Calculated properties

Ta3SnB (space group Cmcm), (010) surface by DFT-r2SCAN => work function φ 4.26 eV
ZnGeF6 (space group R-3) by DFT-r2SCAN => shear modulus G 35 GPa, elastic modulus (E) 79 GPa
orthorhombic Ti₄N₃ (space group Cmmm), (100) facet by DFT-r2SCAN => surface energy γ 1.86 J/m^2
NaTaNb12O33 (space group Amm2) by DFT-r2SCAN => net magnetization 0.00 μB per atom
tetragonal Ca₂TiO₄ (space group I4/mmm) by r2SCAN+rVV10 => density 3.71 g cm⁻³, decomposition energy ΔEd (compound minus competing phases) 43 meV atom⁻¹, cohesive energy (E_coh) 6.36 eV per atom
Ba3AgS2 (space group Cmcm), (010) surface by r2SCAN+rVV10 => surface energy γ 0.38 J/m^2
orthorhombic TlHo₃(AsO₄)₄ (space group Pmmn) by r2SCAN+rVV10 => shear modulus G 58 GPa, elastic modulus (E) 154 GPa
hexagonal LaPt₂Al (space group P6₃/mmc), (112̄4) facet by DFT-r2SCAN => work function φ 3.65 eV